WRu6Al5 (space group No. 65)
functional: DFT-r2SCAN
absorption of a small sphere in water (400 to 700 nm): 8.6 μm²/μm³
absorption of a small sphere in water (700 to 1350 nm): 9.0 μm²/μm³

CsCaBr3 (space group I4/mcm)
functional: DFT-HSE06
calculated least direct gap: 5.84 eV
calculated band gap with spin-orbit coupling: 5.74 eV

Mg8Pt2Ag (space group No. 12)
functional: DFT-r2SCAN
plasma frequency: 5.44 eV
rms Fermi velocity: 8.29 ×10⁵ m/s
resistivity times mean free path: 14.5 ×10⁻¹⁶ Ω m²
lowest plasma frequency: 4.64 eV
highest plasma frequency: 5.82 eV
resistivity times mean free path along best axis: 12.9 ×10⁻¹⁶ Ω m²

YPtGa2Al4 (space group No. 123)
functional: DFT-r2SCAN
states at Fermi level with spin-orbit coupling: 0.17 per eV per atom

CsBaSbF6 (space group No. 143)
functional: DFT-HSE06
calculated least direct gap: 6.57 eV
calculated band gap with spin-orbit coupling: 6.23 eV
calculated least direct gap with spin-orbit coupling: 6.48 eV

manganic carbonate (space group No. 2)
functional: r2SCAN+U
bulk over shear modulus: 2.47
longitudinal sound speed: 4.65 km/s
transverse sound speed: 2.38 km/s
mean sound speed: 2.67 km/s
Debye temperature: 331 K
minimum lattice thermal conductivity: 0.91 W/(m K)

SrAu2Zn2 (space group No. 139)
functional: DFT-r2SCAN
shear modulus: 15.9 GPa
Young's modulus: 44.5 GPa
Poisson ratio: 0.40
density: 9.53 g/cm³
hydrostatic bulk modulus: 70.6 GPa
universal anisotropy index: 0.54

Cs2AmO2F4 (space group No. 12)
functional: DFT-r2SCAN
nearest neighbours (Am–O): 1.76 Å
nearest neighbours (Am–F): 2.21 Å
nearest neighbours (Cs–F): 3.05 Å